Computed values

Within r2SCAN ΔSCF, the carbon–scandium complex (C_N–Sc_Al) in aluminum nitride (charge +3, atom: Al with 4 N at 1.81 to 2.34 Å and 1 C at 2.00 Å, 2.0 Å from the defect) (remark: such values missed their lab check, which had only other elements; an unsure alignment) is found to have an Al 2p binding energy shift with respect to the pristine bulk of 1.59 eV and an Al 2p initial-state CLS vs. defect-free bulk of 1.72 eV.
Within r2SCAN ΔSCF, Al on Si's site next to N on C's site in 4H-SiC (P63mc) (4H polytype, charge 0, on the Si site with 4 C at 1.88 to 1.89 Å and the C site with 4 Si at 1.88 to 1.90 Å, atom: Al with 3 C at 1.96 to 1.97 Å and 1 N at 2.00 Å, part of the defect) (remark: such values missed their lab check, which had only other elements) is found to have a ΔEB(Al 2p) relative to Al_Si (q = -1) of 1.08 eV, an Al 2p initial-state CLS vs. Al_Si (q = -1) of 1.01 eV and a final-state contribution to the Al 2p core-level shift relative to Al on the Si site in charge state -1 of 0.07 eV.
An Al atom (bonded to 4 O at 1.74 to 1.83 Å; 2.9 Å from the defect's centre; 1.7 Å into the amorphous Al2O3 from the interface) at an O vacancy (charge +2; 0.9 Å into the amorphous Al2O3 from the interface) in a stack of amorphous ZrO2 on amorphous Al2O3 was studied in PBEsol ΔSCF on HSE06 geometries (remark: atoms' shifts narrowly missed their lab check; one small model of the interface; includes a wider rearrangement of the stack; atoms move off their sites; the frozen core made Al's shifts 12% off in test molecules), where its Al 2p chemical shift from the average binding energy in the bulk-like region of the amorphous Al2O3 in the absence of the defect equals 0.52 eV, its initial-state term of the Al 2p XPS chemical shift, measured from the mean peak position within the amorphous Al2O3 layer of the model without the defect equals 0.68 eV and its Al 2p binding energy shift arising from final-state effects, relative to the average line inside the amorphous Al2O3 in the absence of the defect equals -0.16 eV.
An Al atom (bonded to 5 O at 1.78 to 1.98 Å; 6.4 Å from the defect's centre; 2.1 Å into the amorphous Al2O3 from the interface) at interstitial H (charge -1; 2.3 Å into the amorphous HfO2 from the interface) in a stack of amorphous HfO2 film on amorphous Al2O3 was studied in PBEsol ΔSCF on HSE06 geometries (remark: atoms' shifts narrowly missed their lab check; one small model of the interface; the frozen core made Al's shifts 12% off in test molecules), where its Al 2p chemical shift from the average binding energy in the bulk-like region of the amorphous Al2O3 in the absence of the defect equals -0.01 eV, its initial-state term of the Al 2p XPS chemical shift, measured from the mean peak position within the amorphous Al2O3 layer of the model without the defect equals 0.12 eV and its Al 2p binding energy shift arising from final-state effects, relative to the average line inside the amorphous Al2O3 in the absence of the defect equals -0.13 eV.
Within PBEsol ΔSCF on r2SCAN geometries, an interstitial cobalt atom in alpha-aluminium oxide (charge -1, atom: Al with 4 O at 1.77 to 2.02 Å and 1 Co at 2.07 Å, 2.1 Å from the defect) (remark: such values missed their lab check, which had only other elements) is found to have an Al 2p binding energy shift with respect to the pristine bulk of -1.72 eV.
An Al atom (bonded to 4 O at 1.78 to 1.86 Å and 1 Cl at 2.49 Å; bonded to the added Cl; at the interface) at an O vacancy with added 2 Cl (charge +2; 1.2 Å into the amorphous InGaZnO4 from the interface) in a stack of amorphous Al2O3 film on amorphous InGaZnO4 was studied in r2SCAN ΔSCF on HSE06 geometries (remark: atoms' shifts narrowly missed their lab check; one small model of the interface; includes a wider rearrangement of the stack; the frozen core made Al's shifts 12% off in test molecules), where its Al 2p CLS vs. the same atom with the defect absent equals 1.34 eV.
Within r2SCAN ΔSCF, the aluminum–sulfur complex (Al_Hf–S_O) in baddeleyite-type hafnium dioxide (charge -1, on the O site with 4 Hf at 2.14 to 2.25 Å, atom: Al with 4 O at 1.80 to 1.99 Å and 1 S at 2.24 Å, part of the defect) (remark: such values missed their lab check, which had only other elements) is found to have a ΔEB(Al 2p) relative to Al_Hf (q = -1) of -0.76 eV, an Al 2p initial-state CLS vs. Al_Hf (q = -1) of -0.64 eV and a final-state contribution to the Al 2p core-level shift relative to Al on the Hf site in charge state -1 of -0.12 eV.
Al on Ga's site next to Sc on Ga's site in wurtzite GaN (P63mc) (charge 0, atom: Al with 4 N at 1.88 to 1.91 Å, part of the defect) was studied in PBEsol ΔSCF on r2SCAN geometries (remark: such values missed their lab check, which had only other elements), where its ΔEB(Al 2p) relative to Al_Ga (q = 0) equals -0.06 eV.